low-density amorphous InGaZnO₄ (5.24 g/cm³), 11 non-hydroxyl O atoms (those within 4 Å of the defect) at interstitial H (charge -1; as a hydroxyl; nearest metals Zn at 2.7 Å, In at 2.7 Å, Ga at 3.0 Å, Ga at 3.1 Å and In at 3.2 Å)
functional: r²SCAN
remark: not checked against measurements; a learned potential made the glass; metals trap two of the electrons, and in HSE06 such forms are almost never as stable as charge +1; includes a lasting rearrangement of the glass; without the cell's charged background, about 0.2 eV higher per unit of positive charge
mean O 1s ΔBE (initial state, same atoms, defective minus defect-free): 0.01 eV

amorphous oxide with a metal composition of In:Ga:Zn = 1:1:2, 12 O atoms (those within 4 Å of the defect) at an O vacancy (charge +2; the missing O was bonded to 1 In, 1 Ga and 2 Zn; nearest metals Zn at 2.4 Å, Zn at 2.4 Å, Ga at 2.6 Å, Zn at 3.3 Å and Ga at 3.4 Å)
functional: r²SCAN
remark: not checked against measurements; a learned potential made the glass; includes a lasting rearrangement of the glass; without the cell's charged background, about 0.2 eV higher per unit of positive charge
mean O 1s ΔBE (initial state, same atoms, defective minus defect-free): -0.36 eV

amorphous Al2O3 on amorphous InGaZnO4, model's 2 O atoms bonded to two In and one Al in the amorphous InGaZnO4 in a stack
functional: PBEsol on HSE06 geometries
remark: atoms' shifts narrowly missed their lab check; one small model of the interface
mean initial-state ΔBE(O 1s) relative to the a-InGaZnO₄ interior average: -1.06 eV
minimum initial-state O 1s core-level shift relative to the mean line inside the amorphous InGaZnO₄: -1.48 eV
maximum initial-state O 1s XPS chemical shift, measured from the mean peak position inside the amorphous InGaZnO₄: -0.64 eV

amorphous In-Zn oxide (In:Zn = 1:1), 10 O atoms (those within 4 Å of the defect) at interstitial H (charge -1; as H on metal; nearest metals Zn at 1.7 Å, In at 1.9 Å, Zn at 2.5 Å, Zn at 3.2 Å and In at 3.3 Å)
functional: r²SCAN
remark: not checked against measurements; a learned potential made the glass; usually not the lowest form at this charge; without the cell's charged background, about 0.2 eV higher per unit of positive charge
mean O 1s ΔBE (initial state, same atoms, defective minus defect-free): -0.10 eV